Computed values

Co₂PtPd (100) surface (P4/nmm, #129), 5.3 Å slab
functional: r2SCAN
density of states within about 0.2 eV of the Fermi level: 0.814 states/eV per atom
spin polarisation near the Fermi level: -60.08 %
largest spin moment on one atom: 2.180 μB